We ran r2SCAN+rVV10//rev-vdW-DF2 on the reaction HCOOH* → HCO* + OH* on Ir(211) precovered with 1.6 (MeCp) per nm² (1.82 nm² cell) (remark: the same calculation in rev-vdW-DF2 missed its lab check on clean surfaces' barriers; any barrier to entering the layer is left out) and found that its energy of the transition state relative to the gas-phase reactant is -0.90 eV. We ran rev-vdW-DF2 on the reaction HCOOH* → CHOH* + O* on Mo(321) precovered with 1.2 C6H6 per nm² (1.67 nm² cell) (remark: this method missed its lab check on clean surfaces' barriers; any barrier to entering the layer is left out) and found that its energy of the transition state relative to the gas-phase reactant is -1.34 eV. We ran rev-vdW-DF2 on the reaction CO* → C* + O* on Al/Co-terminated CoAl(110) precovered with 6.6 AlCl per nm² (0.91 nm² cell) (remark: this method missed its lab check on clean surfaces' barriers; any barrier to entering the layer is left out) and found that its energy of the transition state relative to the gas-phase reactant is -0.07 eV. We ran RPBE//rev-vdW-DF2 on the reaction O2* → 2 O* on Ru(10-15) precovered with 1.2 dmpd per nm² (1.69 nm² cell, dmpd: 2,4-dimethylpentadienyl) (remark: any barrier to entering the layer is left out) and found that its energy of the transition state relative to the gas-phase reactant is -2.30 eV.